With RPBE, we obtain for fcc Cu symmetric tilt Σ5 (310)/[001] GB with Fe solute (solute coverage of one atom per 0.81 nm²) (remark: the same calculation in r2SCAN missed its lab check) a solute binding energy at the most stable site relative to a substitutional site in bulk Cu, negative if bound of -0.11 eV.